Formula; Symmetry; System; Theory; Remark; Energy of substitution [eV]
CsLi2BiBr6; R-3; Ni substituting for Li, 1 in 6; SOGGA; doubtful: it includes the strain energy of another functional's geometry; 3.84